Simulation summary

Within DFT (LDA), LiZnH2 (P4/mmm) (remark: doubtful: it includes the strain energy of another functional's geometry) is found to have a ΔE_f of -0.11 eV per atom.

Cu6GaBi (Pmm2) was studied in PET-OMat-S (machine-learned potential), where its ΔE_f equals 0.07 eV per atom.

InAg3O2 (Pmma) was studied in TPSS (remark: doubtful: it includes the strain energy of another functional's geometry), where its ΔE_f equals -0.12 eV per atom.

Within DFT-PBE, FePtCo6 (P4/mmm) (remark: doubtful: it includes the strain energy of another functional's geometry) is found to have a ΔE_f of 0.01 eV per atom.

Cu2LiNaO2 (Immm) was studied in MACE-MPA-0 (machine-learned potential), where its ΔE_f equals -1.15 eV per atom.

MgPt3N3F3 (Pm) was studied in DFT-PBE, where its ΔE_f equals -0.46 eV per atom.

In the lab, CuCl2 (C2/m) shows a formation enthalpy of -218 kJ/mol (298 K). CuCl2 (copper(II) chloride) (P4/mmm) was studied in PBE+D3(BJ), where its ΔE_f equals -0.31 eV per atom.

BiLiTeO6 (Imma) was studied in r²SCAN+rVV10, where its ΔE_f equals -1.13 eV per atom.

Within DFT-PBE, TaZr5C4 (P3m1) is found to have a ΔE_f of -0.68 eV per atom.

Sn4S3Se5 (Cm) (Cm chemical order, 54% hetero-pairs) was studied in DFT (LDA) (remark: doubtful: it includes the strain energy of another functional's geometry), where its ΔE_f equals -0.41 eV per atom.

CoV2YH6 (Amm2) was studied in DFT-PBE (remark: doubtful: it includes the strain energy of another functional's geometry), where its ΔE_f equals -0.12 eV per atom.

Within DFT (LDA), MoW3Se4Te4 (Pmm2) (remark: doubtful: it includes the strain energy of another functional's geometry) is found to have a ΔE_f of -0.37 eV per atom.

Eu2STe (R-3m) was studied in SCAN (remark: doubtful: it includes the strain energy of another functional's geometry), where its ΔE_f equals -2.10 eV per atom.

InAg2Lu (Fm-3m) was studied in DFT-PBE, where its ΔE_f equals -0.31 eV per atom.

Al2BiLaO6 (P4/nbm) was studied in PBE+D3 (remark: doubtful: it includes the strain energy of another functional's geometry), where its ΔE_f equals -2.80 eV per atom.

Within DFT (LDA), In2Sc5N7 (C2/m) (remark: doubtful: it includes the strain energy of another functional's geometry) is found to have a ΔE_f of -1.60 eV per atom.

Measurements on MgO (Fm-3m) find a formation enthalpy of -601.7 kJ/mol, or -3.1181 eV/atom (298.15 K, coarse-grained). Within DFT-PBEsol, MgO (magnesium oxide) is found to have a ΔE_f of -2.77 eV per atom.

B2 PdMg was studied in DFT-PBE, where its ΔE_f equals -0.73 eV per atom.

PbHg3Zn2S6 (P3m1) was studied in DFT-PBEsol (remark: doubtful: it includes the strain energy of another functional's geometry), where its ΔE_f equals -0.36 eV per atom.

Within DFT-PBE, Ga2InBP4 (P3m1) (P3m1 chemical order, 10% hetero-pairs) is found to have a ΔE_f of -0.11 eV per atom.

MgKSb (P4/nmm) was studied in DFT (r2SCAN), where its ΔE_f equals -0.74 eV per atom.

Y4PO4I (C2/m) was studied in r²SCAN+rVV10 (remark: doubtful: it includes the strain energy of another functional's geometry), where its ΔE_f equals -3.18 eV per atom.

As2O2BrI (P4mm) was studied in PBE+D3, where its ΔE_f equals -0.74 eV per atom.

Co3IrRu2Ta2 (C2/m) was studied in DFT-PBEsol, where its ΔE_f equals -0.27 eV per atom.

Within r²SCAN+rVV10, In2AsSb (P-4m2) (remark: doubtful: it includes the strain energy of another functional's geometry) is found to have a ΔE_f of -0.25 eV per atom.

CdKSb (P4/nmm) was studied in vdW-DF-cx, where its ΔE_f equals -0.44 eV per atom.

WZrMn2O8 (Amm2) was studied in DFT-PBE, where its ΔE_f equals -2.07 eV per atom.

ZrTiPb2O6 (Amm2) was studied in DFT (r2SCAN) (remark: doubtful: it includes the strain energy of another functional's geometry), where its ΔE_f equals -2.68 eV per atom.

Within DFT-PBEsol, BiCuPCl (Pmn2_1) is found to have a ΔE_f of -0.23 eV per atom.

Ba2OI2 (Ibam) was studied in MACE-MPA-0 (machine-learned potential), where its ΔE_f equals -2.34 eV per atom.

Within DFT (LDA), Pd4GeSi3 (P2_1/m) (remark: doubtful: it includes the strain energy of another functional's geometry) is found to have a ΔE_f of -0.59 eV per atom.

Within optB88-vdW, Cd2AgAu (Pmm2) (remark: doubtful: it includes the strain energy of another functional's geometry) is found to have a ΔE_f of -0.10 eV per atom.